First-principles data

formula & symmetry & theory & result \\
\hline
AgAl$_3$As$_2$Te$_2$ & P-4m2 & r²SCAN+rVV10 & electron mass in the lightest direction 0.28 mₑ; electron mass in the heaviest direction 11.03 mₑ; electrons' distance to the next band at their edge 0.47 eV; electrons' least distance to the next band, among the states near their edge 0.19 eV; distance from the electrons' edge to the other spin's 0.00 eV; hole mass in the lightest direction 0.48 mₑ \\
LaS$_6$Y$_3$ & P2$_1$/m & r²SCAN+rVV10 & electron mass in the lightest direction 0.45 mₑ; electron mass in the heaviest direction 1.42 mₑ; electrons' distance to the next band at their edge 0.95 eV; electrons' least distance to the next band, among the states near their edge 0.61 eV; distance from the electrons' edge to the other spin's 0.00 eV; hole mass in the lightest direction 0.35 mₑ \\
CaMg2P2 & P-3m1 & r²SCAN+rVV10 & electron mass in the lightest direction 0.30 mₑ; electron mass in the heaviest direction 2.27 mₑ; electrons' distance to the next band at their edge 2.25 eV; electrons' least distance to the next band, among the states near their edge 1.32 eV; distance from the electrons' edge to the other spin's 0.00 eV; hole mass in the lightest direction 0.24 mₑ \\
CdSbSe2Cl & Pnma & r²SCAN+rVV10 & electron mass in the lightest direction 0.15 mₑ; electron mass in the heaviest direction 2.88 mₑ; electrons' distance to the next band at their edge 0.33 eV; electrons' least distance to the next band, among the states near their edge 0.00 eV; distance from the electrons' edge to the other spin's 0.00 eV; hole mass in the lightest direction 1.81 mₑ \\
BrGeI & R-3m & a calculation of effective masses (r²SCAN on HSE06+D3's structure, without spin-orbit coupling) & electron mass in the lightest direction 0.27 mₑ; electron mass in the heaviest direction 5.44 mₑ; density-of-states mass of the electrons 0.58 mₑ; electrons' distance to the next band at their edge 0.23 eV; electrons' least distance to the next band, among the states near their edge 0.10 eV; distance from the electrons' edge to the other spin's 0.00 eV \\